DFT results

compound, symmetry, case, method, softest optical mode frequency at q = 0 (negative if unstable) [1/cm]
InAlAsSb, "R3m, rhombohedral", uniaxial strain ε = -1.5% along [0001], DFT-PBE, 43.93
HfTaN2, "P-6m2, hexagonal", external pressure of 6 GPa, SevenNet-0 (machine-learned potential), 103.6
Pt8GeSi7, Cm, -, SevenNet-0 (machine-learned potential), -27.74
TiSi, "Cmmm, orthorhombic", uniaxial strain ε = -1.2% along [001], MACE-MPA-0 (machine-learned potential), 150.2
LiCuH2, P63/mmc, -, MACE-MPA-0 (machine-learned potential), -500.1
Ni5Zn4Ga, "P4/m, tetragonal", -, DFT-PBE, 71.63
ordered AlP0.25As0.75, "Amm2, orthorhombic", [001]–[010] shear strain: +1.8%, MACE-MPA-0 (machine-learned potential), 80.94
In2AlP2Sb, "I-4m2, tetragonal", -, DFT-PBE, 45.49
pyrite-type RuTe2, -, +2% (001) biaxial strain, DFT-PBE, 94.96
Zr2CN, "P4/mmm, tetragonal", -, DFT-PBEsol, 215.2
ordered CdSe0.5Te0.5, "R-3m, rhombohedral", -, PET-OMAD-S (machine-learned potential), 33.48
ordered Si0.5Ge0.5, "Pmma, orthorhombic", +1% (001) biaxial strain, DFT-PBE, 97.67